Simulation summary

methylated a-SiO$_{2}$ slab modeling SiOCH, bearing 2.8 Si-CH$_{3}$ groups and 1.4 OH groups per nm², reaction OH* + Hhfac → hfac* + H2O (Hhfac = hexafluoroacetylacetone (enol)), 1.45 nm² surface unit cell, gas-phase pressure of 10 Pa by transition-state theory on HSE06-D3(BJ)//r²SCAN+rVV10 (remark: r2SCAN+rVV10 missed its lab check on sticking probabilities; one patch of a glass that a learned potential made; the slab may have a lower form) → log₁₀ of the net reaction rate per surface site (s⁻¹) at 150 °C, side reactions ignored -7.8, log₁₀ of the net reaction rate per surface site (s⁻¹) at 250 °C, side reactions ignored -6.6, log₁₀ of the net reaction rate per surface site (s⁻¹) at 350 °C, side reactions ignored -5.8, log₁₀ of the net reaction rate per surface site (s⁻¹) at 450 °C, side reactions ignored -5.2